Calculated properties

A pair made of substitutional aluminum on the silicon site and a nitrogen vacancy in β-Si3N4 (charge -1, spin 1/2, on the N site with 3 Si at a mean 1.73 Å, about Cs symmetry, nucleus: N with 3 Si at 1.73 to 1.76 Å, 3.6 Å from the atom with the most spin, mean of 2 alike) was studied in PBEsol on HSE06 geometries, where its isotropic ¹⁴N hyperfine coupling a equals 9.19 MHz, its axial ¹⁴N hyperfine coupling b (A∥ = a + 2b) equals 0.79 MHz, its quadrupole coupling eQVzz/h of ¹⁴N equals -2.19 MHz and its net spin on the atom (in its Voronoi cell) equals 0.016 electrons.